DFT results

titanium tritelluride (TiTe$_3$) [P4/mmm] by HSE → calculated band gap 0.00 eV
NaLaHgBr6 [P312], at 1 GPa by LAK → calculated band gap 2.43 eV
Cu1 In1 [P6$_3$/mmc], +1.5% axial strain in the [1-100] direction by HSE → calculated band gap 0.00 eV
Bi1 Sb2 Sc1 Se2 Te4 [Pm] by M06-SX → calculated band gap 1.15 eV
Al5 Rh1 [P4/mmm] by GGA-PBEsol → calculated band gap 0.00 eV
In1 Ir1 O4 [I4$_1$md] by HSE → calculated band gap 0.00 eV
ordered MgTe$_{0.5}$Se$_{0.5}$ [P4/nmm], periodic 2/2 multilayer by SOGGA11-X → calculated band gap 3.13 eV
B2 Ba1 Mg1 O5 [C2], ε$_{biax}$ = +1% in the (100) plane, all other strains zero by PBEsol+D3(BJ) → calculated band gap 4.23 eV